- 4H-SnS$_{2}$, at 6 gigapascals: MACE-MPA-0+D3(BJ) (machine-learned potential) cell volume per atom 20.0 A^3/atom
- Pb3GeO [Pm-3m]: DFT (r2SCAN) formation energy -0.19 eV atom⁻¹
- Pd-Fe-Pt compound PdFe$_{8}$Pt$_{3}$ [P2/m, #10]: hybrid DFT (HSE06) magnetic moment 2.27 Bohr magnetons per atom
- Sc-Ni-Ga compound Sc$_{2}$Ni$_{9}$Ga [P4/mmm, #123]: hybrid DFT (HSE06) (remark: doubtful: the cells may be in different spin or electronic states, so their differences needn't come from the stated change) electronic DOS in a window of about ±0.4 eV centered on the Fermi energy 0.306 states/eV per atom, degree of spin polarisation around E$_{F}$ -37.54 %, highest spin magnetic moment among all atomic sites 0.644 μB
- Ga$_{2}$SiGeO$_{6}$ [P31m, #157], at 9 gigapascals: DFT (r2SCAN) calculated min. direct gap 4.423 eV
- CoCl3 [P-31m]: AK13 median of the energy distribution of optical transitions 4.053 eV
- Pd-Al-Ga compound Pd$_{4}$Al$_{3}$Ga$_{3}$ [Pc, #7]: DFT (r2SCAN) electronic DOS in a window of about ±0.4 eV centered on the Fermi energy 0.238 states/eV per atom, energy relative to the ordered P2/c structure 5.602 meV per atom
- InGaB$_{2}$As$_{4}$ [Cm, #8], at 5 gigapascals: DFT (r2SCAN) lowest photon energy hν with α ≥ 10 μm⁻¹ 2.416 eV, reflectivity at 589 nm 35.22 %, index of refraction n for 589 nm light 3.907, Im(ñ) at 589 nm 0.211, index of refraction n for 193 nm light 1.699, Im(ñ) at 193 nm 2.973
- V-W-Mo compound V$_{2}$WMo$_{2}$ [R-3m, #166]: DFT (r2SCAN) cell volume per atom 14.7 A^3/atom
- Zn$_{2}$SSe [Cm, #8], -1% axial strain in the [100] direction: DFT (r2SCAN) calculated min. direct gap 2.252 eV
- Ag$_{2}$CdSiTe$_{4}$ [C2, #5]: DFT (LDA) (remark: doubtful: it includes the strain energy of another functional's geometry) energy relative to the ordered I-42m structure -5.265 meV per atom
- lithium manganese bromide (Li$_{2}$MnBr$_{5}$) [Cm, #8]: hybrid DFT (HSE06) calculated VBM–CBM gap 1.71 eV
- C$_{5}$H$_{3}$I$_{2}$N [Fmm2, #42], +1.5% [100] uniaxial strain, lateral dimensions fixed: rVV10 m$_{e}$* 0.86 m₀
- zirconium aluminum carbide (Zr$_{5}$AlC$_{2}$) [P-6m2, #187]: vdW-DF2 electronic DOS in a window of about ±0.2 eV centered on the Fermi energy 0.471 states/eV per atom
- Pt3Pb7 [Im-3m]: DFT (r2SCAN) cell volume per atom 25.5 A^3/atom
- lanthanum silver silicide (La$_{2}$AgSi$_{2}$) [C2/m, #12]: PET-OMAD-S (machine-learned potential) softest optical mode frequency at q = 0 (negative if unstable) 52.37 cm^-1
- erbium silver telluride (ErAgTe$_{2}$) [P-42$_{1}$m, #113], at 4 gigapascals: mBEEF electronic DOS in a window of about ±0.2 eV centered on the Fermi energy 1.201 states/eV per atom, degree of spin polarisation around E$_{F}$ -93.62 %, highest spin magnetic moment among all atomic sites 2.640 μB
- Pt-Cu-Ga-Cd compound PtCuGaCd [F-43m, #216]: mBEEF cell volume per atom 15.2 A^3/atom
- NaClF$_{6}$ [R-3, #148]: DFT (PBEsol) formation energy -1.20 eV atom⁻¹
- cesium rubidium sodium arsenide (CsRbNaAs) [P6$_{3}$mc, #186], at 1 gigapascals: DD-r2SCANH calculated min. direct gap 1.330 eV
- iron chromium sulfide (FeCr$_{2}$S$_{4}$) [Fd-3m, #227], -0.5% axial strain in the [001] direction: DFT (PBEsol) magnetic moment 0.29 Bohr magnetons per atom [measured: unstrained FeCr2S4 (spinel, Fd-3m): saturation moment per atom 0.227 μB]
- Ni-Au-Ag-Bi compound Ni$_{3}$Au$_{2}$AgBi$_{2}$ [Amm2, #38]: PET-OMat-S (machine-learned potential) formation energy 0.21 eV atom⁻¹
- CdAl$_{4}$Sb$_{4}$Se [R3m, #160], +2.4% axial strain in the [11-20] direction: DFT (PBEsol) harmonic mean of the directional hole effective masses 0.181 m₀, ΔE vs. the undeformed cell 3.498 meV per atom, uniaxial normal stress (compression negative) 1.616 GPa
- Gd-Ni-Zn compound Gd$_{2}$NiZn$_{3}$ [Pmm2, #25], +0.75% axial strain in the [010] direction: DFT (PBEsol) electronic DOS in a window of about ±0.2 eV centered on the Fermi energy 0.791 states/eV per atom, degree of spin polarisation around E$_{F}$ 0.79 %, highest spin magnetic moment among all atomic sites 6.840 μB, ΔE vs. the undeformed cell 0.228 meV per atom, uniaxial normal stress (compression negative) 0.684 GPa
- AgC2N3 [Pnma]: r2SCAN+rVV10 calculated VBM–CBM gap 3.83 eV
- aluminum indium selenide (AlIn$_{2}$Se$_{3}$) [P1, #1], +3.6% [010] uniaxial strain, lateral dimensions fixed: DFT (LDA) calculated VBM–CBM gap 0.51 eV
- B$_{3}$P$_{2}$As [Pmm2, #25]: GLLB-SC harmonic mean of the directional hole effective masses 0.274 m₀
- NbW$_{3}$S$_{7}$Se [P3m1, #156], at 2 gigapascals: GFN1-xTB (tight binding) cell volume per atom 16.5 A^3/atom
- Sc$_{4}$Te$_{3}$Se [Cmmm, #65], +2.4% axial strain in the [100] direction: rVV10 electronic DOS in a window of about ±0.2 eV centered on the Fermi energy 0.684 states/eV per atom, ΔE vs. the undeformed cell 2.419 meV per atom, uniaxial normal stress (compression negative) 1.341 GPa
- lead titanium tin oxide (Pb$_{2}$TiSnO$_{6}$) [P4/mmm, #123]: DFT (PBEsol) (remark: doubtful) m$_{e}$* 0.71 m₀
- MgTaPt2 [Fm-3m]: DFT (PBEsol) formation energy -0.60 eV atom⁻¹
- zirconium telluride (ZrTe$_{2}$) [R-3m, #166]: r2SCAN+D3(BJ) lattice parameter a 3.986 Å, c 20.91 Å, density 6.000 g/cc, average nearest-neighbour interatomic distance 2.904 Å, minimum pair distance r$_{min}$ around Zr sites 2.904 Å [measured: ZrTe2 (P-3m1): density 6.38 g/cm³]